Computed values

Q: What does vdW-DF2 give for tetragonal CsRbCa₂AsSb (P4mm)?
A: The formation energy referenced to the P4mm phases of Cs₂Ca₂AsSb and Rb₂Ca₂AsSb is 3.947 meV/atom.